Simulation summary

Crystal  Space group  Functional  Remark  Mixing energy relative to RhSn₂ and RhIn₂ in the I4/mcm structure [meV per atom]
Rh₂In₃Sn  No. 42  PBEsol  doubtful  -5.070